First-principles data

| compound | space group | system | method | remark | result |
|---|---|---|---|---|---|
| Cs2BaSn2S4 | C2/m, no. 12 | neutral missing sulfur atom (V_S) (6-fold site), 27-atom supercell | DD-r2SCANH | - | theoretical largest spacing between adjacent energy levels near the Fermi level 1.547 eV; theoretical energy gap between occupied and unoccupied states 1.547 eV |
| Ti2CrN3 | P-3m1, no. 164 | neutral missing chromium atom (V_Cr), pure-element reservoirs, 48-atom supercell | DFT (PBEsol) | - | ΔE_f 1.1 eV |
| HfCo4As2(100) surface | P4_2/mnm, no. 136 | 10.4 Å thick layer | r2SCAN meta-GGA | - | density of states within about 0.2 eV of the Fermi energy 0.518 states/eV per atom; spin polarization near E_F -32.05 %; largest on-site spin moment 2.062 μ_B |
| β′-molybdenum trioxide | - | selenium-for-molybdenum substitution (Se_Mo) (site 2 of 2), 1 out of 8 | r2SCAN meta-GGA | - | cell length a 7.065 angstrom; b-axis length 7.638 angstrom; lattice parameter c 10.39 angstrom; mean dopant–neighbour distance over the 4 closest atoms 1.674 angstrom; relative change in mean atomic volume -0.773 % |
| manganese(II,III) oxide (Mn3O4) | I4_1/a, no. 88 | neutral missing oxygen atom (V_O), 28-atom supercell | DFT (PBEsol) | doubtful | theoretical largest spacing between adjacent energy levels near the Fermi level 0.203 eV |
| tungsten (W) | Im-3m, no. 229 | lead substitutional (Pb_W), 1 out of 54 | r2SCAN+SOC | doubtful | ΔE_sub 3.2 eV |
| Zr4NbGa3(101) surface | I4/mcm, no. 140 | 9.4 Å thick layer | HSE06 hybrid DFT | - | theoretical energy gap 0.0 eV |
| Ta3Nb2Mo2P7 | P3m1 | Hf substituting for Nb (site 2 of 2), 1 in 6 | HSE06 hybrid DFT | - | ΔE_sub -0.1 eV |
| CsHSe(11-20) surface | R3m, no. 160 | 16.8 Å thick layer | sX-LDA | - | electron affinity 1.8 eV |
| Fr2CoF6 | Fm-3m, no. 225 | - | TPSSh | doubtful: the cells may be in different spin or electronic states, so their differences needn't come from the stated change | theoretical largest spacing between adjacent energy levels near the Fermi level 1.450 eV; theoretical energy gap between occupied and unoccupied states 0.999 eV; largest on-site spin moment 0.836 μ_B |
| Ca3Y(101) surface | P4/nmm, no. 129 | 11.1 Å thick layer | HSE06 hybrid DFT | - | density of states within about 0.2 eV of the Fermi energy 1.016 states/eV per atom |
| SrRuPb2O6(001) surface | P2_1/c, no. 14 | 4.1 Å thick layer | vdW-DF-cx | - | largest on-site spin moment 0.002 μ_B |
| MnAl | Pm-3m | Co substituting for Al, 1 in 16 | HSEsol | - | density of states within about 0.4 eV of the Fermi energy 0.305 states/eV per atom; spin polarization near E_F -43.47 %; total spin moment per cell 59.38 μ_B; largest on-site spin moment 3.813 μ_B |
| AgZnGa | P3m1, no. 156 | germanium-for-gallium substitution (Ge_Ga), 1 out of 9 | DFT-LDA | doubtful | density of states within about 0.4 eV of the Fermi energy 0.329 states/eV per atom |
| MnSbS2Cl(010) surface | Pnma, no. 62 | 5.7 Å thick layer | sX-LDA | not the ground state | largest on-site spin moment 4.699 μ_B |
| Mn3IrSi | P2_13, no. 198 | - | DFT (PBEsol) | - | mean atomic volume 12 Å³/atom |